Computed values

NiCo2 (I4/mmm, #139), (110) slab, 6.9 Å slab by PBEsol => average nearest-neighbor distance 2.377 angstrom, separation of the film's two opposite outermost atomic planes 5.093 angstrom, shortest nearest-neighbor distance 2.364 angstrom
HfPtGe (P-62m), (10-10) surface, 11.6 Å film by r2SCAN => average nearest-neighbor distance 2.611 angstrom, separation of the film's two opposite outermost atomic planes 10.16 angstrom, shortest nearest-neighbor distance 2.496 angstrom
GaIn5As2Sb4 (C2, #5), (100) slab, 20.1 Å slab by r2SCAN => average nearest-neighbor distance 2.660 angstrom, separation of the film's two opposite outermost atomic planes 18.58 angstrom, shortest nearest-neighbor distance 2.531 angstrom
Cu2V, thin (101)-oriented layer, ≈10-Å-thick layer, film plane {331} in the underlying cubic frame, outermost Cu exchanged for Ag by PBEsol => average nearest-neighbor distance 2.464 angstrom, thickness between the outermost atoms 9.388 angstrom, nearest-neighbor distance between a substituted site and the rest of the film 2.647 angstrom
Ni7Si3 (C2/m, #12), (100) slab, 6.0 Å slab by r2SCAN => average nearest-neighbor distance 2.329 angstrom, separation of the film's two opposite outermost atomic planes 4.590 angstrom, shortest nearest-neighbor distance 2.264 angstrom
AlNaSi (P4/nmm, #129), (100) slab, 10.3 Å slab by r2SCAN => average nearest-neighbor distance 2.705 angstrom, separation of the film's two opposite outermost atomic planes 8.368 angstrom, shortest nearest-neighbor distance 2.425 angstrom
AgLaCs2I6 (P-3m1, #164), (10-10) slab, 21.7 Å slab by PBEsol => average nearest-neighbor distance 3.225 angstrom, separation of the film's two opposite outermost atomic planes 19.52 angstrom, shortest nearest-neighbor distance 2.919 angstrom
Y5SiSe4 (I4/m, #87), (100) slab, 9.0 Å slab by r2SCAN => average nearest-neighbor distance 2.779 angstrom, separation of the film's two opposite outermost atomic planes 8.463 angstrom, shortest nearest-neighbor distance 2.711 angstrom
Ni4ScAs2 (P42/mnm, #136), (001) slab, 5.6 Å slab by r2SCAN => average nearest-neighbor distance 2.359 angstrom, separation of the film's two opposite outermost atomic planes 4.016 angstrom, shortest nearest-neighbor distance 2.260 angstrom
ordered Hf0.8Zr0.2SSe (Cm, #8), ultrathin sheet, 2 ML by HSE06+D3 => average nearest-neighbor distance 2.577 angstrom, thickness between the outermost atoms 9.214 angstrom, mean layer spacing 6.194 angstrom
body-centered cubic V, (111) slab, 12.0 Å slab by r2SCAN => average nearest-neighbor distance 2.422 angstrom, separation of the film's two opposite outermost atomic planes 10.52 angstrom, shortest nearest-neighbor distance 2.277 angstrom
SnZrSe4 (P2/m, #10), ultrathin sheet, 1L nanosheet by r2SCAN+D3(BJ) => average nearest-neighbor distance 2.690 angstrom, thickness between the outermost atoms 3.161 angstrom, length of lattice vector a 3.793 angstrom, b-axis length 6.675 angstrom